Computed values

With DFT-LDA, we obtain for Zr4NiBi2 in No. 140 (remark: doubtful: it includes the strain energy of another functional's geometry) a ΔHf of -0.42 eV/atom.
With r²SCAN, we obtain for BaCoGa6 in P4/mmm a ΔHf of -0.31 eV/atom.